Within DFT (LDA), a sheet of GeSb$_2$Se$_2$Te$_2$ (remark: doubtful) is found to have an E$_{vac}$ − E$_{CBM}$ of 5.3 eV.
The point defect V$_{Si}^{×}$ (site 2 of 3) in Si$_4$GeSn$_3$ (Cm, #8) (relative to the pure elements, supercell of 32 atoms) was studied in DFT-r2SCAN (remark: doubtful: it includes the strain energy of another functional's geometry), where its ΔE$_f$ equals 1.9 eV.
Within LAK, the (100) Zn$_5$S$_3$SeTe surface (Imm2, #44) (5.9 Å thick) is found to have a theoretical lowest direct band-gap energy E$_{dir}$ of 1.981 eV.
Ti4AuZn (C2/m) was studied in DFT-PBEsol, where its cell volume per atom equals 16 Å3/atom.